Computed values

We ran DFT-r2SCAN on Th3PaO8 in P4/mmm (remark: the magnetic order is undecided) and found that its magnetization M is 0.08 μB per atom.
We ran DFT-r2SCAN on trigonal Li2BaW2O8 in P-3 and found that its magnetization M is 0.00 μB per atom.
When LaThI4 in Pmma is calculated with vdW-DF3-opt2 (remark: the magnetic order is undecided), the magnetization M is 0.11 μB per atom.
When spinel MgNi2O4 is calculated with DFT-r2SCAN, the magnetization M is 0.29 μB per atom.
We ran DFT-r2SCAN on monoclinic Fe2Se3S in Pm and found that its magnetization M is 0.00 μB per atom.
We ran r²SCAN0 on BOF in I4mm and found that its magnetization M is 0.00 μB per atom.
When tetragonal Li2MnCl5 in I4/m is calculated with r²SCAN+U+rVV10, the magnetization M is 0.00 μB per atom.
We ran DFT-r2SCAN on rhombohedral MgPdF6 in R-3 and found that its magnetization M is 0.00 μB per atom.
We ran r²SCAN+rVV10 on tetragonal BaNbO2N in P4mm and found that its magnetization M is 0.00 μB per atom.
We ran DFT-r2SCAN on orthorhombic ScAlC in Cmcm and found that its magnetization M is 0.00 μB per atom.
When La4P3 in I-43d is calculated with DFT-PBEsol, the magnetization M is 0.00 μB per atom.
We ran r²SCAN+rVV10 on rhombohedral KLaTeS in R-3m and found that its magnetization M is 0.00 μB per atom.